First-principles data

rVV10 gives Sb on the Ti site (Sb_{Ti}) in 1T-TiS2 [No. 164] (1/9 substitution) a density of states within about 0.4 eV of the Fermi energy of 0.237 states/eV per atom.
r²SCAN gives MgY2MnB [No. 123] (remark: doubtful: the average over energy may be far from the value at the Fermi level itself, and can even change the other way) a density of states within about 0.4 eV of the Fermi energy of 0.433 states/eV per atom.
rVV10 predicts that a neutral Se antisite on the W site (Se_{W}) (next to 6 S) in W3VS6Se2 [No. 44] (24-site supercell) has a density of states within about 0.4 eV of the Fermi energy of 0.306 states/eV per atom.
r²SCAN+rVV10 predicts that a neutral Ga antisite on the Pt site (Ga_{Pt}) in Rh6PtGa [No. 12] (32-site supercell) has a density of states within about 0.4 eV of the Fermi energy of 1.091 states/eV per atom.
HSE06 gives MgLa2Ge2 [No. 127] a density of states within about 0.4 eV of the Fermi energy of 0.268 states/eV per atom.
r²SCAN gives a neutral As interstitial (As_{i}) in Ni5GeAs [No. 123] (28-site supercell) a density of states within about 0.4 eV of the Fermi energy of 0.616 states/eV per atom.
HSE06 predicts that TaIrAl2 [No. 123] has a density of states within about 0.4 eV of the Fermi energy of 0.195 states/eV per atom.
r²SCAN+D3(BJ)-ATM gives a neutral Pt-site vacancy (V_{Pt}) in NbPtPd4 [No. 65] (36-site supercell) a density of states within about 0.4 eV of the Fermi energy of 0.623 states/eV per atom.
r²SCAN predicts that a neutral Co-site vacancy (V_{Co}) in HfCoAl2 [No. 123] (32-site supercell) (remark: doubtful) has a density of states within about 0.4 eV of the Fermi energy of 0.522 states/eV per atom, a degree of spin polarisation around EF of -15.12 %, a total magnetization of the cell of 4.128 Bohr magnetons and a largest atomic spin magnetic moment of 0.911 Bohr magnetons.
LDA gives a neutral Mo-site vacancy (V_{Mo}) in A15 Mo3Ge (32-site supercell) a density of states within about 0.4 eV of the Fermi energy of 0.523 states/eV per atom.
HSE06 gives a neutral Ag antisite on the Pt site (Ag_{Pt}) in Mo9Pt2Ag [No. 10] (24-site supercell) a density of states within about 0.4 eV of the Fermi energy of 0.570 states/eV per atom.
optPBE-vdW gives a neutral W-site vacancy (V_{W}) in WCr2 [No. 227] (24-site supercell) a density of states within about 0.4 eV of the Fermi energy of 1.106 states/eV per atom.
HSE06 gives the neutral H interstitial (H_{i}) in Ta13W3 [No. 38] (32-site supercell) a density of states within about 0.4 eV of the Fermi energy of 0.871 states/eV per atom.
PBEsol predicts that a neutral Mo vacancy in Mo2C [Pnnm] (24-atom cell) (remark: doubtful: the average over energy may be far from the value at the Fermi level itself, and can even change the other way) has a density of states within about 0.4 eV of the Fermi energy of 0.572 states/eV per atom.
r²SCAN+rVV10+SOC predicts that Sn on the Al site (Sn_{Al}) (site 3 of 5) in Ba2Al7Ge [No. 115] (1/28 substitution) has a density of states within about 0.4 eV of the Fermi energy of 0.255 states/eV per atom.
r²SCAN+SOC gives a neutral C-site vacancy (V_{C}) (next to 6 Zr) in Hf2Zr3C2N3 [No. 8] (30-site supercell) a density of states within about 0.4 eV of the Fermi energy of 0.280 states/eV per atom.